calcium magnesium oxide (Pmmn) was studied in HSE06, where its formation energy equals -2.84 eV per atom.